HSE06@PBE gives a sheet of Hf2ZrSe6 [C2/m] (2 layers) an electron affinity of 4.7 eV.
PBE predicts that the (0001) face of yttrium oxide (Y<sub>2</sub>O<sub>3</sub>) [R-3c] (5.0 Å thick) has an electron affinity of 1.4 eV. Experiment gives Y2O3 (Ia-3) an electron affinity of 1.84 eV.
PBE gives the (110) surface of C [Fd-3m] (3.8 Å film, hydrogen-capped) an electron affinity of 1.1 eV.
PBE gives ordered In<sub>0.5</sub>Al<sub>0.5</sub>N(100) surface [Pna2<sub>1</sub>] (8.6 Å thick) an electron affinity of 4.2 eV.